DFT results

sinoite (disilicon dinitride oxide), vacancy–N defect pair (V_O–N_O), Cs geometry, charge q = -1 | HSE06 at r2SCAN's lattice (remark: the structure may be metastable in r2SCAN) | average distance between the defect N atom and 2 neighboring Si atoms 1.620 Å
diamond cubic Si (Fd-3m), Bi on Si's site next to interstitial N, charge +2, Cs symmetry | RPBE at r2SCAN's lattice | average distance between the defect N and its 2 neighbouring Si atoms in a supercell of 64 lattice sites sampled at a single k-point 1.732 Å